- Li2PdO2 (Immm), (010) surface, 5.7 Å film: HSE06@PBE calculated smallest direct gap 3.251 eV
- orthorhombic nickel monosilicide (NiSi) (Pmmn), (010) facet, 9.8 Å film: PET-OMAD-S (machine-learned potential) surface energy 1.87 J/m²